Within r2SCAN0, KAg3ZrSe2S2 [Cmm2] (+3% biaxial strain in the (001) plane, other dimensions held) is found to have a calculated minimum vertical band gap of 3.829 eV.